{"compound": "orthorhombic CsRb₄ICl₄", "space_group": "Imm2, #44", "method": "r²SCAN", "average electron effective mass [m_e]": 0.42}
{"compound": "IrAuIn2", "space_group": "Fm-3m", "method": "HSE06", "calculated band gap [eV]": 0.0}
{"compound": "monoclinic TiNbSi₂", "space_group": "C2/m, #12", "method": "PBEsol", "lowest ω_opt(Γ) (< 0 if imaginary) [cm-1]": 28.70}
{"compound": "cubic TiCu₄Al", "space_group": "F4̄3m, #216", "method": "MS-B86bl", "calculated band gap [eV]": 0.0}
{"compound": "Cs2TeS2", "space_group": "Cmc21", "method": "r²SCAN", "V/N [Å³/atom]": 37}
{"compound": "rhombohedral Pt₃S₄O₂", "space_group": "R3, #146", "method": "r²SCAN+rVV10", "ΔHf [eV/atom]": -0.5}
{"compound": "tetragonal Ba₃Sc₂S₆", "space_group": "I4/mmm, #139", "method": "PBEsol", "ΘD (elastic) [K]": 280.0}
{"compound": "NiRh3Al6", "space_group": "Amm2", "method": "r²SCAN", "D_calc [g/cm³]": 6.539, "average nearest-neighbor distance [Å]": 2.536, "a-axis length [Å]": 4.363, "cell length b [Å]": 4.363, "cell length c [Å]": 14.12, "mean Ni–neighbor distance (8 nearest neighbors) [Å]": 2.565}
{"compound": "rhombohedral K₃Ag₃Bi₂", "space_group": "R3̄m, #166", "method": "r²SCAN+D3(BJ)-ATM+SOC", "ΔHf [eV/atom]": -0.3}
{"compound": "orthorhombic Li₂CdSnTe₂Se₂", "space_group": "Fmm2, #42", "method": "HSE06", "V/N [Å³/atom]": 29}
{"compound": "triclinic ZnIn₂SSe₃", "space_group": "P1, #1", "method": "PBEsol", "ΔHf [eV/atom]": -0.6}
{"compound": "rhombohedral CsRb₂YI₆", "space_group": "R3, #146", "method": "SOGGA", "Hill shear modulus [GPa]": 2.64, "Young's modulus (Voigt–Reuss–Hill average) [GPa]": 7.22, "elastic stiffness c11 [GPa]": 15.23, "elastic stiffness c12 [GPa]": 10.56, "elastic stiffness c13 [GPa]": 7.50}
{"compound": "monoclinic Sc₄PAsBi₂", "space_group": "P2/m, #10", "system": "strained +3.6% in shear between [010] and [001]", "method": "r²SCAN+SOC", "D(E) averaged from about 0.2 eV below to about 0.2 eV above EF [states/eV per atom]": 0.254, "strain energy [meV/atom]": 4.501, "shear component of the stress tensor [GPa]": 1.726}
{"compound": "monoclinic In₄AlGaP₂As₄", "space_group": "Cm, #8", "system": "+1.5% isotropic strain within the (001) plane", "method": "PBE0", "remark": "doubtful: the k-mesh, or the interpolation on it, may be too coarse", "calculated direct band gap [eV]": 1.301}
{"compound": "SrCa3S4", "space_group": "P4/mmm", "method": "WC", "ΔHf [eV/atom]": -2.2}
{"compound": "monoclinic ZrSiP₂", "space_group": "Pm, #6", "method": "r²SCAN", "ΔHf [eV/atom]": -0.8}